Computed values

With HSE, we obtain for a neutral Nb vacancy defect (Vac_Nb) (4-fold site) in Nb5Ge2Sb (I4/mcm) (supercell of 32 atoms) a density of states within about 0.4 eV of the Fermi level of 0.393 states/eV per atom.

Calculations on a neutral Cu vacancy in Ba2IrCu (R3m) (28-atom cell) with optB88-vdW yield a density of states within about 0.4 eV of the Fermi level of 0.651 states/eV per atom.

Calculations on Ti2NbSn (Fm-3m) with GGA-PBEsol yield a density of states within about 0.4 eV of the Fermi level of 0.766 states/eV per atom.

With HSEsol, we obtain for cubic PdSe2 a density of states within about 0.4 eV of the Fermi level of 0.436 states/eV per atom.

Calculations on a neutral La vacancy defect (Vac_La) (next to 1 La, 12 Ni and 3 Sc) in La3ScNi8 (Cm) (supercell of 36 atoms) with N12 yield a density of states within about 0.4 eV of the Fermi level of 0.667 states/eV per atom.

Calculations on a Sb substitutional on Sn (Sb_Sn) (site 1 of 2) in CdSn3Te4 (P4/mmm) (1-in-12 replacement) with HSE (remark: doubtful) yield a density of states within about 0.4 eV of the Fermi level of 0.175 states/eV per atom.

Calculations on Ta2PdS6 (C2/m) with MS0 yield a density of states within about 0.4 eV of the Fermi level of 0.089 states/eV per atom.

With r²SCAN, we obtain for a neutral Au vacancy defect (Vac_Au) in LaPdAuAg (R3m) (supercell of 32 atoms) a density of states within about 0.4 eV of the Fermi level of 0.401 states/eV per atom.